{"compound": "TS(ZnCl2 + Si2Cl6 → Zn(SiCl3)Cl + SiCl4, gas-phase silylation)", "system": "on the singlet potential energy surface", "method": "ωB97X-D3(BJ)", "length of the breaking Zn–Cl bond [Å]": 2.47, "Mayer bond order (MBO) of the Zn–Cl bond being broken": 0.40, "length of the breaking Si–Si bond [Å]": 2.76, "Mayer bond-order index for the dissociating Si-Si bond": 0.43, "Zn-Si distance (forming bond) [Å]": 2.47, "Mayer's bond order for the nascent zinc-silicon bond": 0.48}